Computed values

single Mo adatom on Al(111) with 0.25 ML Ga substituted into the top layer / r2SCAN+rVV10 (remark: functionals disagree on its spin; the added element's arrangement is assumed) / shortest interatomic distance to Al at the top of the lowest hopping barrier 2.58 angstrom / height h at the TS of the most favorable hop, above the top atom of the clean surface 1.92 angstrom / adatom local spin magnetic moment, magnitude, by Hirshfeld analysis at the saddle of the minimum-barrier hop 3.42 μB